DFT results

Compound & Symmetry & Case & Method & Remark & max. atomic spin moment m$_s$ [μB] \\
\hline
Fe$_4$O$_3$F$_5$ & Amm2, No. 38 & -0.75% strain applied along the [010] axis & DFT-PBEsol & - & 3.736 \\
MgFeO$_2$ & Pmmm, No. 47 & biaxially strained by -0.5% in the (001) plane & DFT-PBE & doubtful: the result may have an error that comes from the set-up or the analysis & 3.270 \\
Cr$_3$CoS$_4$Br$_4$ & - & 2D sheet & DFT-PBE & - & 2.848 \\
W$_4$FeNiP$_6$ & C2/m, No. 12 & - & DFT-PBE & - & 0.000 \\
Rb2BaV4O12 & P4/mmm & - & DFT-r2SCAN & - & 0.000 \\
TiReTe4 & P-6m2 & at 0.5 GPa & HSEsol & - & 0.387 \\
Hf$_2$MoVO$_8$ & Cmm2, No. 35 & - & DFT-PBEsol & - & 1.489 \\
Ag$_2$Co$_3$F$_8$ & R$\bar{3}$m, No. 166 & - & rev-vdW-DF2 & - & 2.664 \\